zinc-blende BeO, at a pressure of 8 GPa by DFT-PBEsol (remark: without LO-TO splitting) → top optical phonon 765 cm-1; vs expt.: BeO (bromellite, P63mc) at ambient pressure: highest zone-centre phonon 1097 cm⁻¹ (Raman)
AgGaSSe (space group R3m) by rVV10 (remark: without LO-TO splitting) → top optical phonon 307 cm-1
BaSrZnAs2 (space group Cmc21) by DFT-PBEsol (remark: without LO-TO splitting) → top optical phonon 188 cm-1
Sc6CoNi3Zn2 intermetallic (space group I4mm), (001) in-plane biaxial strain of -0.8% by MACE-MPA-0 (machine-learned potential) (remark: without LO-TO splitting) → top optical phonon 217 cm-1
ZrNbRe2 intermetallic (space group P4/mmm), +2.25% [100]/[001] shear strain by DFT-HSE06 (remark: without LO-TO splitting) → top optical phonon 293 cm-1
MgHg2TeSSe (space group P21) by DFT-PBEsol (remark: without LO-TO splitting) → top optical phonon 329 cm-1
Ba3As2Sb (space group P-62m) by DFT-PBEsol (remark: without LO-TO splitting) → top optical phonon 197 cm-1
Tl2S (thallium sulfide) (space group P-3m1), at the lattice parameters of Tl2Se by DFT-r2SCAN (remark: without LO-TO splitting) → top optical phonon 156 cm-1